Simulation summary

## Mn2CrTe6 (C2/m), on the lattice of V2CrTe6
r2SCAN+rVV10 results
calculated bandgap: 0.00 eV

## TbAgS2 (R-3m)
PBEsol results
magnetic moment per atom: 1.50 μB per atom